Calculated properties

We ran r²SCAN on intermetallic Pd$_{4}$AgAuSn$_{2}$ [P4/mmm] (SL with (m, n) = (1, 1)) and found that its DOS within ~0.4 eV of E$_{F}$ is 0.367 states/eV per atom. We ran r²SCAN on intermetallic RhIn$_{2}$ [Fm$\bar{3}$m] and found that its DOS within ~0.4 eV of E$_{F}$ is 0.481 states/eV per atom.